Calculated properties

| formula | space group | system | functional | remark | result |
|---|---|---|---|---|---|
| TaW | Fd-3m | (311) surface, 7.7 Å film | HISS | - | density of states within about 0.2 eV of the Fermi level 0.689 states/eV per atom |
| ZrSHBr | - | neutral bromine vacancy in a sheet, supercell of 48 atoms | HISS | doubtful | ionization potential 6.6 eV |
| CdZn4S2Te3 | R3m | - | r²SCAN | - | volume 26 Å³ per atom |
| YLuF6 | Fm-3m | - | PET-MAD-S 1.6 (machine-learned potential) | - | energy of formation -4.4 eV per atom |
| Pt3AuZn2 | P4/mmm | (110) surface, d_slab = 4.0 Å | GGA-PBEsol | - | surface energy 1.8 J/m² |
| HfTeSe4 | P2/m | two-dimensional crystal, thickness 1 layer | r2SCAN+D3(BJ) | - | energy of formation -0.7 eV per atom |
| TiTaPtAl3 | Amm2 | - | PET-OMAD-S (machine-learned potential) | - | volume 15 Å³ per atom |
| TaNbCo | Fmmm | (110) surface, d_slab = 4.3 Å | r²SCAN | - | surface energy 2.8 J/m² |
| MoAl4 | I4/m | (101) surface, d_slab = 12.4 Å | HISS | - | theoretical band gap 0.0 eV |
| Ir3RhAl4 | I4/mmm | (100) surface, d_slab = 10.6 Å | r2SCAN+SOC | doubtful | density of states within about 0.2 eV of the Fermi level 0.319 states/eV per atom |
| Al3BAs4 | Cm | - | PET-MAD-S 1.6 (machine-learned potential) | - | energy of formation -0.4 eV per atom |
| K4Ag3AuC8 | Fmmm | - | HSE | - | energy of mixing from KAgC2 and KAuC2 in the P42/mmc structure -0.334 meV/atom |